DFT results

Calculations on CaZnSn [P63mc] (at 0.5 GPa) with SG4 yield a calculated bandgap of 0.0 eV.
With PBEsol, we obtain for ZrPtGe [P63mc, no. 186] a ΔHf of -1.0 eV/atom.
With PET-OMAD-S (machine-learned potential), we obtain for YIn3Sc4Te4 [I4mm, no. 107] a highest Γ-point phonon frequency of the simulation cell of 257.1 cm^-1.
Calculations on WGe2 (tungsten digermanide) [I4/mmm, no. 139] (under uniaxial strain of -0.5% in the [110] direction) with PET-MAD-S 1.6 (machine-learned potential) yield a cell volume per atom of 15 Å³/atom.
With PBEsol, we obtain for LuNbO4 (lutetium niobate) [C2/m, no. 12] a lowest zone-center optical phonon frequency (negative if imaginary) of 42.28 cm^-1, a ⟨ε∞⟩ of 4.395 and a static refractive index n(0) averaged over directions of 2.096.
Calculations on BaLa2SnO6 [R3] (+3% uniaxial strain along [0001], other dimensions held) with PBEsol (remark: without LO-TO splitting) yield a highest phonon wavenumber at q = 0 (without LO–TO splitting) of 543 cm^-1.
Calculations on CuAg3In2 [P2/m] with LDA yield a cell volume per atom of 17 Å³/atom.
With PBEsol, we obtain for B7NAs6 [R3, no. 146] a ΔHf of 0.0 eV/atom.